DFT results

According to r2SCAN ΔSCF on r2SCAN+rVV10 geometries, an N atom (in F4H3MoN2; bonded to H, N and Mo) of the adsorbed product of the step N-MoF5* + N2H4 → N-MoF4(NHNH2)* + HF (earlier: MoF6 binds at N-H and loses F as HF) on (0001) surface of β-Si3N4 with NH2 and NH coverages of 6.0 and 6.0 nm⁻² (coverage 0.67 per nm²) (remark: its lab check passed, but had no case like this; the product may have lower forms; less sure, as electrons probably drifted into a level that the hole pulls down) has a core-level N 1s binding energy (from the vacuum level of the adsorbate-free surface, calibrated to one measured line) of 403.04 eV, a core-level N 1s binding-energy shift (relative to the substrate's own line) of 2.62 eV and a final-state (screening) part of the N 1s shift (relative to the substrate's own line) of 0.00 eV.